compound & space group & method & result \\
\hline
CsAs$_4$O$_6$Br & P6/mmm & r2SCAN+rVV10 & nearest neighbours (As–O) 1.81 Å; nearest neighbours (Cs–O) 3.26 Å; nearest neighbours (As–Br) 3.56 Å \\
Tl$_2$MgCr$_3$F$_{12}$ & R-3m & r2SCAN+U & plasma frequency 0.83 eV; rms Fermi velocity 1.23 ×10⁵ m/s; resistivity times mean free path 100 ×10⁻¹⁶ Ω m²; lowest plasma frequency 0.05 eV; highest plasma frequency 1.01 eV; resistivity times mean free path along best axis 67.0 ×10⁻¹⁶ Ω m² \\